IGZO (InGaZnO$_{4}$) (P2/m), complex of a native O interstitial and a Sn dopant on an In site, ordered cation arrangement, at the In site with 6 O nearest neighbours, mean distance 2.19 Å, net magnetization 1 μB in charge state 0 and 0 μB in charge state -1; r2SCAN (remark: one charge is never the lowest (negative U); it has rearranged away from the named sites; the pair isn't bound at some charges; this method missed its lab check); charge-state transition level (1-/0) referenced to the VBM 1.22 eV; charge-state transition level (1-/0) under the CBM 0.57 eV